First-principles data

Hf2Sn2Te3S5 (P1, #1) was studied in HSE06+D3(BJ) (remark: doubtful: it includes the strain energy of another functional's geometry), where its energy of mixing from HfSnS4 and HfSnTe4 in the C2/m structure equals 10.9 meV/atom.